Simulation summary

Task: estimate the HISS result for the (101) surface of Nb4Sn3 in I4/mmm (3.5 Å film) (remark: doubtful: it includes the strain energy of another functional's geometry).
Answer: surface energy 1.8 J/m²

Q: What does r²SCAN+D3(BJ)-ATM give for the ordered Ba₀.₅Sr₀.₅Ge (010) surface in Pmc2₁ (6.3-Å-thick slab)?
A: The surface energy is 0.7 J/m².

Q: What does PET-OMat-S (machine-learned potential) give for the Y₃Ca (112̄0) surface in P6̄m2 (5.4-Å-thick slab)?
A: The surface energy is 0.8 J/m².

Q: What does mBEEF give for the (100) surface of Sr2GaSbP in P21/m (13.9 Å film) (remark: doubtful: it includes the strain energy of another functional's geometry)?
A: The surface energy is 0.3 J/m².

Q: What does BEEF-vdW give for the (10-10) surface of TaNiSi in P-62m (5.3 Å film) (remark: doubtful: it includes the strain energy of another functional's geometry)?
A: The surface energy is 2.9 J/m².

Q: What does DFT-r2SCAN give for the Sr₂Sb₂Te (100) surface in I4/mmm (6.4-Å-thick slab)?
A: The surface energy is 0.9 J/m².

Q: What does DFT-PBEsol give for the SnRbCl₂I (110) surface in P2₁/m (9.2-Å-thick slab)?
A: The surface energy is 0.1 J/m².

Task: estimate the DFT-r2SCAN result for the (010) surface of LiMgInO3 in Imm2 (6.4 Å film).
Answer: surface energy 1.0 J/m²